## Na3Ba2CaSb2Bi (Amm2, orthorhombic)
PET-OMAD-S+D3(BJ) (machine-learned potential) results
polycrystalline shear wave velocity: 2.090 km s⁻¹
Debye temperature from elastic constants: 220.4 K

## Ta2NbCoWMo4 (Cm, monoclinic)
MACE-MPA-0 (machine-learned potential) results
polycrystalline shear wave velocity: 2.720 km s⁻¹
Debye temperature from elastic constants: 360.6 K

## Mn2FePtNi2 (P4mm, tetragonal)
PBEsol results
polycrystalline shear wave velocity: 2.732 km s⁻¹
Debye temperature from elastic constants: 393.9 K

## In2AlN2As (Imm2, orthorhombic)
PBEsol results
polycrystalline shear wave velocity: 2.855 km s⁻¹
Debye temperature from elastic constants: 368.9 K

## CoCuAl12 (Cmmm, orthorhombic)
PET-OMat-S (machine-learned potential) results
polycrystalline shear wave velocity: 2.718 km s⁻¹
Debye temperature from elastic constants: 367.8 K

## ordered Ta0.8Nb0.2W (Cmmm, orthorhombic)
PET-MAD-S 1.6 (machine-learned potential) results
polycrystalline shear wave velocity: 2.043 km s⁻¹
Debye temperature from elastic constants: 265.6 K

## ordered Rh4Ni3Sn0.5Ge0.5 (Cmmm, orthorhombic)
MACE-MPA-0 (machine-learned potential) results
polycrystalline shear wave velocity: 2.666 km s⁻¹
Debye temperature from elastic constants: 375.9 K

## PdAu5Cu4 (Cmmm, orthorhombic)
EAM (force field) results
polycrystalline shear wave velocity: 1.521 km s⁻¹
Debye temperature from elastic constants: 208.6 K

## Fe2Co5Ni2Pd3 (C2/m, monoclinic)
EAM (force field) results
polycrystalline shear wave velocity: 2.337 km s⁻¹
Debye temperature from elastic constants: 339.5 K

## Pt4CoNiCu8 (P2/m, monoclinic)
EAM (force field) results
polycrystalline shear wave velocity: 1.834 km s⁻¹
Debye temperature from elastic constants: 266.6 K

## Ba2SrS3 (Immm, orthorhombic)
PBEsol results
polycrystalline shear wave velocity: 2.576 km s⁻¹
Debye temperature from elastic constants: 274.1 K

## BeZnTeSe (Pmc2_1, orthorhombic)
PET-MAD-S 1.6+D3(BJ) (machine-learned potential) results
polycrystalline shear wave velocity: 2.585 km s⁻¹
Debye temperature from elastic constants: 304.2 K